First-principles data

clean GaN(10-10) surface, etch step (*N)2(*NCl)GaCl → the surface without it + GaCl(g) (GaCl leaving; once the site has reacted with 1 Cl2), 0.99 nm² cell | RPBE//r2SCAN+rVV10 (remark: not checked against measurements; a spin crossing wasn't calculated; it's only for a move to another site; the saddle may be that of another motion) | activation energy: 2.74 eV | largest forward energy span between any two states of the reaction profile, including desorption: 4.68 eV